Calculated properties

According to r2SCAN, LuY2PtC in C2/m (remark: the magnetic order is undecided) has a largest atomic moment of 0.05 μB, a magnetisation of 0.00 T and a size of the spin polarisation at Fermi level of 0.00 %.
At the r2SCAN level, CoGe2 in Fm-3m shows a formation energy of -0.01 eV per atom.
According to r2SCAN, CsZr₂V₃O₁₂ in P2₁3, cubic has a net magnetic moment of 0.00 μB per atom.
At the r2SCAN level, lead tetraborate in Pmn2₁, orthorhombic shows a formation energy of -2.42 eV per atom. Measurements on it find a formation enthalpy of -2858 kJ/mol (298 K).
At the r2SCAN level, LiCu₂Te₂ in Pmma, orthorhombic shows a formation energy of -0.39 eV per atom.
According to r²SCAN+U, CuMg20MnO24 in P2/m has a largest atomic moment of 2.64 μB, a magnetisation of 0.00 T and a lead of parallel spins over the best other order of -1 meV per magnetic atom.
According to r2SCAN, Ti₃Au₂C₂ in R3̄m, rhombohedral has a bulk modulus of 171 GPa.
At the r2SCAN level, the (302) orthorhombic trizirconium tetranitride surface (remark: may be polar) shows a surface energy of 1.86 J/m².